Calculated properties

Mn2IrCo2PdGa2 (Pmmm); r2SCAN; density of states within about 0.4 eV of the Fermi energy: 0.524 states/eV per atom; spin polarisation near the Fermi level: -1.11 %; largest atomic spin magnetic moment: 3.611 μB; relative energy E$_{rel}$ (reference: P$\bar{4}$m2 ordering): 53.08 meV/atom
CaMn$_2$P$_2$ (I4/mmm), no spin; SOGGA11; density of states within about 0.4 eV of the Fermi energy: 1.017 states/eV per atom
Pb$_5$Se$_5$S (C2/m); HSE06; density of states within about 0.4 eV of the Fermi energy: 0.435 states/eV per atom
Mn4Ru8SbAs3 (Pm-3m); vdW-DF; density of states within about 0.4 eV of the Fermi energy: 0.592 states/eV per atom; spin polarisation near the Fermi level: 80.08 %; largest atomic spin magnetic moment: 3.353 μB
Ti$_{10}$TaNb (C2/m); PBEsol; density of states within about 0.4 eV of the Fermi energy: 1.543 states/eV per atom
Nb$_2$CoAl$_4$ (Cm), spins ferromagnetic; HSE06; density of states within about 0.4 eV of the Fermi energy: 0.247 states/eV per atom; spin polarisation near the Fermi level: -0.17 %; largest atomic spin magnetic moment: 1.838 μB
Ba$_2$Mg$_6$Si$_2$Ge (Amm2); HSEsol; density of states within about 0.4 eV of the Fermi energy: 0.312 states/eV per atom
AlIn5N5As (P-6m2); HSE06+D3(BJ); density of states within about 0.4 eV of the Fermi energy: 0.102 states/eV per atom
Sr$_2$YScCu$_4$Zn$_4$ (C2/m), on the lattice of Sr2YScAu4Zn4; r2SCAN; density of states within about 0.4 eV of the Fermi energy: 0.727 states/eV per atom
AlPd$_3$ (Pm$\bar{3}$m), on the lattice of CrPd3; r2SCAN; density of states within about 0.4 eV of the Fermi energy: 0.677 states/eV per atom
WTiMo₂Te₈ (#44); LDA; density of states within about 0.4 eV of the Fermi energy: 0.449 states/eV per atom
Sc$_6$Bi$_2$SbTe$_3$ (C2/m), -3% biaxial strain in the (001) plane; r2SCAN; density of states within about 0.4 eV of the Fermi energy: 0.534 states/eV per atom; total energy per atom referenced to zero strain: 14.92 meV/atom; average in-plane stress (σ$_{xx}$ + σ$_{yy}$)/2 (tensile > 0): -3.102 GPa